[PET-OMat-S (machine-learned potential)] Ag2HgSnS2Se2 [Amm2]: bulk modulus = 45 GPa